| Compound | Symmetry | Theory | Result |
|---|---|---|---|
| LaPd8Al4 | I4/mmm | DFT-r2SCAN | average Bader charge of La 1.62 e; average Bader charge of Pd -1.04 e; average Bader charge of Al 1.67 e |
| GaSnS3 | P21 | r2SCAN+rVV10 | average Bader charge of Ga 1.30 e; average Bader charge of Sn 1.36 e; average Bader charge of S -0.88 e |
| SrBe2N2 | I4/mcm | DFT-r2SCAN | average Bader charge of Sr 1.49 e; average Bader charge of Be 1.69 e; average Bader charge of N -2.43 e |
| TlSr2RuO6 | C2/m | DFT-r2SCAN | average Bader charge of Tl 1.63 e; average Bader charge of Sr 1.64 e; average Bader charge of Ru 2.13 e; average Bader charge of O -1.17 e |
| CsPdHBr6 | P-1 | r2SCAN+rVV10 | average Bader charge of Cs 0.86 e; average Bader charge of Pd 0.70 e; average Bader charge of H 0.28 e; average Bader charge of Br -0.31 e |
| Na2SnSi2O7 | P-1 | DFT-r2SCAN | average Bader charge of Na 0.89 e; average Bader charge of Sn 2.71 e; average Bader charge of Si 3.32 e; average Bader charge of O -1.59 e |
| V2Ni9Cu | P4/mmm | DFT-r2SCAN | average Bader charge of V 1.16 e; average Bader charge of Ni -0.26 e; average Bader charge of Cu 0.02 e |
| VW | Imma | DFT-r2SCAN | average Bader charge of V 0.68 e; average Bader charge of W -0.68 e |
| V6RhGe | Pm-3 | DFT-r2SCAN | average Bader charge of V 0.57 e; average Bader charge of Rh -2.02 e; average Bader charge of Ge -1.40 e |
| CaNiIn | Pnma | DFT-r2SCAN | average Bader charge of Ca 1.33 e; average Bader charge of Ni -0.84 e; average Bader charge of In -0.49 e |
| HfIr6Ga5 | Immm | DFT-r2SCAN | average Bader charge of Hf 1.85 e; average Bader charge of Ir -0.98 e; average Bader charge of Ga 0.80 e |
| CaLaAu4Zn2 | P4/mmm | DFT-r2SCAN | average Bader charge of Ca 1.40 e; average Bader charge of La 1.64 e; average Bader charge of Au -0.90 e; average Bader charge of Zn 0.27 e |
| ErPt2 | Fd-3m | DFT-r2SCAN | average Bader charge of Er 1.68 e; average Bader charge of Pt -0.84 e |
| Ta5S8 | P63/mmc | DFT-r2SCAN | average Bader charge of Ta 1.67 e; average Bader charge of S -1.04 e |
| FeNiRh6 | P4/mmm | DFT-r2SCAN | average Bader charge of Fe 0.78 e; average Bader charge of Ni 0.29 e; average Bader charge of Rh -0.18 e |
| Rb2MnBr6 | Fm-3m | r2SCAN+U+rVV10 | average Bader charge of Rb 0.86 e; average Bader charge of Mn 1.44 e; average Bader charge of Br -0.53 e |